At the SevenNet-0 (machine-learned potential) level, Se substituting for N (5-fold site) in Rb2N3I (P4/mbm) (1 in 12) shows a substitutional energy of 0.61 eV. According to HSE06, the point defect Hg_In in tetragonal Y₂IrIn (#123) (sublattice concentration 1/8) (remark: doubtful: it includes the strain energy of another functional's geometry) has a substitutional energy of 0.05 eV. At the vdW-DF-cx level, the point defect In_Si in hexagonal La₃CuSiS₇ (#173) (sublattice concentration 1/4) (remark: doubtful: it includes the strain energy of another functional's geometry) shows a substitutional energy of 1.84 eV. According to r2SCAN, the point defect Cd_Au in L12-ordered Au₃Cu (sublattice concentration 1/24) has a substitutional energy of -0.32 eV. According to r2SCAN, the point defect Ge_Bi in tetragonal La₃Sn₄Bi (#140) (sublattice concentration 1/4) has a substitutional energy of 0.09 eV. At the PBEsol level, the point defect Ca_Y (next to 1 Sn, 6 Y and 7 Zn) in rhombohedral Y₄Zn₃Sn (#166) (sublattice concentration 1/16) shows a substitutional energy of 0.31 eV. According to HSE06, the point defect P_S in monoclinic Ta₂NbIn₂S₆ (#5) (sublattice concentration 1/18) (remark: doubtful: it includes the strain energy of another functional's geometry) has a substitutional energy of 1.62 eV. At the HSE06 level, the point defect Ga_Sn in cubic Ti₃Sn (#221) (sublattice concentration 1/8) shows a substitutional energy of 0.06 eV. At the HSE06 level, Te substituting for As in In4N2AsSb (Pmm2) (1 in 4) (remark: doubtful: it includes the strain energy of another functional's geometry) shows a substitutional energy of 0.20 eV. At the r2SCAN+D3(BJ)-ATM level, the point defect Sn_Si in tetragonal LaPd₂Al₄Si (#129) (sublattice concentration 1/4) shows a substitutional energy of 0.46 eV. According to PBEsol, the point defect Sn_As (site 4 of 4) in monoclinic ordered In₀.₇₅Ga₀.₂₅As (#6) (sublattice concentration 1/16) has a substitutional energy of 1.27 eV. According to MACE-MPA-0 (machine-learned potential), the point defect N_S (site 1 of 6) in monoclinic TaMoS₃Te (#6) (sublattice concentration 1/12) (remark: doubtful: it includes the strain energy of another functional's geometry) has a substitutional energy of 1.63 eV. According to PBEsol, the point defect Ni_Co (site 2 of 3) in trigonal Ti₃IrCo₂ (#164) (sublattice concentration 1/12) has a substitutional energy of 0.00 eV. At the PET-OMat-S (machine-learned potential) level, Li substituting for Ag in Ba2AgZn4Al3 (P-4m2) (1 in 4) shows a substitutional energy of 0.03 eV. According to PBEsol, the point defect Au_Pd in tetragonal Y₃PdAg₂ (#123) (sublattice concentration 1/4) has a substitutional energy of -0.06 eV. At the r2SCAN+rVV10 level, the point defect Sn_In in tetragonal InGa₄BAs₆ (#115) (sublattice concentration 1/4) shows a substitutional energy of 1.12 eV.